reaction Ru(OH)* + H* → Ru* + H₂O* on Ru(10-11) by RPBE//rev-vdW-DF2 (remark: this method puts whole depositions too far uphill) → reaction energy for separately adsorbed reactants and products 1.00 eV
dried non-crystalline SiO₂ featuring exposed, strained Si sites and free OH groups at an areal density of 1.4 nm⁻², reaction [C4H9S]* + MoCl5 → Cl* + [C4H9S]MoCl4 at a full inhibitor layer of butanethiol (bound by BuSH → C4H9S* + H*; 0.7 per nm²), 1.45 nm² cell by r²SCAN+rVV10 (remark: not checked against measurements; one patch of a glass that a learned potential made; the slab has a lower form) → reaction energy before product desorption, relative to the separated reactants -1.03 eV, reaction energy from the separated reactants to the separated products -0.37 eV
splitting of CH₃OH* into CH₃* and OH* on the (110) face of molybdenum with preadsorbed bromine at 6.2 × 10¹⁴ cm⁻², 1.12 nm² cell by r²SCAN+rVV10//rev-vdW-DF2 (remark: not checked against measurements) → reaction energy for separately adsorbed reactants and products -1.52 eV
elementary step CH₃* + O* → CH₂* + OH* on Rh(111) by rev-vdW-DF2 (remark: not checked against measurements) → reaction energy for separately adsorbed reactants and products 0.10 eV
bare W(110) slab, reaction Mo(CO)6 → Mo(CO)5* + CO* at a full inhibitor layer of hexafluoroacetylacetone (enol) (bound by Hhfac → C5HO2F6* + ½ H2; 2.0 per nm²), 1.48 nm² cell by r²SCAN+rVV10 (remark: not checked against measurements; the inhibitors move aside, over an unknown barrier) → reaction energy before product desorption, relative to the separated reactants -1.39 eV
chlorine transfer from SiH₂Cl₂* to the Sc/Si-terminated ScSi(010) surface (c < a < b axis convention) to give SiH₂Cl* and Cl* by r²SCAN+rVV10//rev-vdW-DF2 (remark: not checked against measurements; the program warned about an electronic state) → reaction energy for separately adsorbed reactants and products -0.84 eV
CH₂NH* → CHNH* + H* on Co(0001) by optB88-vdW//rev-vdW-DF2 (remark: not checked against measurements) → reaction energy for separately adsorbed reactants and products -0.26 eV
H-covered Ge(111), reaction SiH2(g) + H* → SiH3* (insertion in a surface bond) at a surface Ge atom, 1.25 nm² cell by ωB97M-V//r²SCAN+rVV10 with a CCSD(T) cluster correction (remark: not checked against measurements; a structure isn't fully relaxed) → overall reaction energy, from the separated reactants to the product -2.89 eV
the reaction Ir(MeCp)(chd)* + O* → Ir(cyclo[C(CH2)CHCHCHCH])(chd)* + OH* on Ir(211), chd: 1,3-cyclohexadiene by rev-vdW-DF2 (remark: this method puts whole depositions too far uphill; a pose with a barely broken bond is lower) → reaction energy for separately adsorbed reactants and products -0.85 eV
reaction ScCp2* + Al(CH3)2Cl2* → Sc(CH3)Cp2* + Al(CH3)Cl2* on Al/Sc-terminated Al3Sc(111) by RPBE//rev-vdW-DF2 (remark: this method puts whole depositions too far uphill) → reaction energy for separately adsorbed reactants and products 0.27 eV